DFT results

compound, system, theory, remark, result
"La- and Mo-codoped o-ZrO2 (Pca2₁), La at 6.25% and Mo at 3.12% of the cation sublattice", "stress-free, one quasi-random Zr29La2MoO64 cell, uniform polarization reversal with oxygen crossing the cation planes, through Pbcm", LDA, not checked against measurements, polarization reversal barrier 120.4 meV per formula unit; end-point energy difference of the switching path (final minus initial) at fixed dopant arrangement 3.2 meV per formula unit; spontaneous polarization Ps (half the switched charge along c) 66.8 μC cm⁻²
pristine (111) facet of Au, "ordered monolayer of the carboxylic acid C12H24O2 (R-COOH → RCOO* + ½ H2, R = undecyl), 4.58 molecules per nm², 1 per cell", rev-vdW-DF2, not checked against measurements; without the herringbone reconstruction, energy of reaction per attached molecule starting from the unfunctionalised substrate and the gas (negative if downhill) -0.59 eV; SAM formation energy per area vs the unfunctionalized surface and gas-phase precursor (favorable when negative) -2.7 eV/nm²; Φ_bare 5.44 eV
product complex for the gas-phase abstraction reaction Nb(CH3)3Cl2 + NH2 → Nb(CH2)(CH3)2Cl2 + NH3, doublet, PBE0-D3(BJ)//ωB97X-D3(BJ), not checked against measurements, "H(298 K) − ΣH(free reactants, 298 K) -80.6 kJ/mol"
aqueous cleavage of the Si-O bond of SiF-O at a bridgehead of the cage Si(OSiH2O)3SiH (a cluster model of SiO2) by F⁻, "3 further explicit waters, etchant at 1 mol/L, associative path", PBE0-D3(BJ)/SMD//B3LYP-D4, this method missed its lab check, Gibbs free energy of association of the separated reactants into the reactant complex at 25 °C 42.2 kJ/mol; ΔG of TS1 for Si-F bond formation at 25 °C with respect to the separate reactants 49.9 kJ/mol; G(adduct intermediate) − G(separated reactants) at 25 °C 16.7 kJ/mol; Gibbs free energy of TS2 (Si–O bond cleavage) relative to the separated reactants at 25 °C 58.9 kJ/mol; ΔGPC relative to isolated reactants (T = 25 °C) 2.6 kJ/mol